At the DFT-LDA level, Pb2Mg2S3Se in R-3m (on the lattice of Pb2Cd2S3Se) shows a calculated VBM–CBM gap of 0.65 eV.
At the HSE06 hybrid DFT level, Sn4PbGeSi2 in Cm shows a formation energy of 0.18 eV per atom.
At the rMGGAC level, MgCdAt4 in I41/a (remark: doubtful) shows an orientationally averaged effective hole mass (harmonic average) of 1.387 mₑ.
According to HSE06 hybrid DFT, AgMgSb in F-43m, cubic has an average DOS within approximately ±0.4 eV of the Fermi level of 0.116 states/eV per atom.
According to DFT (PBEsol), PbLiNO in R3m, rhombohedral has a lowest optical-branch frequency at the BZ center (negative for an imaginary mode) of 91.91 cm⁻¹, a lattice thermal conductivity at room temperature, averaged over x, y and z of 9.874 W/(m·K), an in-plane (⊥ c) lattice thermal conductivity at room temperature of 12.01 W/(m·K) and an orientation-averaged phonon thermal conductivity at room temperature for isotopically pure material of 9.908 W/(m·K).
According to HSE06 hybrid DFT, Mg₂CaH₆ in P4/mmm, tetragonal ((110) plane strained biaxially by +0.8%) has a calculated VBM–CBM gap of 3.46 eV.
According to r²SCAN+D3(BJ), In₂CdS₂Se₂ in C2, monoclinic has an orientationally averaged effective hole mass (harmonic average) of 0.386 mₑ.
According to DFT (PBEsol), Au₂Sb in Fm-3m, cubic has a formation energy of 0.09 eV per atom.
According to DFT (PBEsol), AlSc₂N₃ in P-3m1, trigonal ((0001) plane strained biaxially by -1%) has a calculated VBM–CBM gap of 0.31 eV.
According to MACE-MPA-0 (machine-learned potential), V4CN3 in Pmm2 has a formation energy of -0.81 eV per atom.
According to r2SCAN meta-GGA, Fe3Ag3O4 in R-3m (remark: not the ground state) has an average DOS within approximately ±0.2 eV of the Fermi level of 0.254 states/eV per atom, a spin polarization near E_F of -100 % and a maximum spin magnetic moment on a single atom of 3.058 μ_B.
At the r2SCAN meta-GGA level, Sc₄AsP₂Te in Cmmm, orthorhombic shows a volume per atom of 20.8 A^3/atom.